pristine Cu(111), reaction HfCp(NMe2)3 → C11H22HfN3* + H* (by C-H scission; HfCp(NMe2)3 = (cyclopentadienyl)tris(dimethylamido)hafnium) at a full inhibitor layer of acetylacetone (enol) (bound by Hacac → C5H7O2* + ½ H2; 2.7 per nm²), 1.48 nm² cell / r²SCAN+rVV10 (remark: the inhibitors move aside, over an unknown barrier) / reacting C-H distance at the transition state: 2.15 Å / reacting H-Cu distance at the transition state: 1.80 Å / reacting C-Cu distance at the transition state: 3.05 Å
bare W(110), reaction Hf(NMe2)4 → C8H23HfN4* + H* (by C-H scission; Hf(NMe2)4 = tetrakis(dimethylamido)hafnium) at a full inhibitor layer of diethyl sulfide (bound by Et2S → C2H5S* + C2H5*; 2.7 per nm²), less one molecule per cell,, 1.48 nm² cell / r²SCAN+rVV10 (remark: an unconfirmed saddle; the inhibitors move aside, over an unknown barrier) / reacting C-H distance at the transition state: 1.55 Å / reacting H-W distance at the transition state: 1.82 Å / reacting C-W distance at the transition state: 2.59 Å
pristine Ru(0001), reaction Ru(EtCp)2 → C14H17Ru* + H* (by C-H scission; Ru(EtCp)2 = bis(ethylcyclopentadienyl)ruthenium) at a full inhibitor layer of 1,2,4-triazole (bound by triazole → C2H3N3*; 3.8 per nm²), 1.57 nm² cell / r²SCAN+rVV10 (remark: an unconfirmed saddle; the inhibitors move aside, over an unknown barrier) / reacting C-H distance at the transition state: 1.59 Å / reacting H-Ru distance at the transition state: 1.72 Å / reacting C-Ru distance at the transition state: 2.30 Å
pristine Mo(110), reaction Ru(EtCp)2 → C14H17Ru* + H* (by C-H scission; Ru(EtCp)2 = bis(ethylcyclopentadienyl)ruthenium) at a full inhibitor layer of acetic acid (bound by AcOH → C2H3O* + O* + ½ H2; 3.9 per nm²), 1.54 nm² cell / r²SCAN+rVV10 / reacting C-H distance at the transition state: 1.60 Å / reacting H-Mo distance at the transition state: 1.79 Å / reacting C-Mo distance at the transition state: 2.32 Å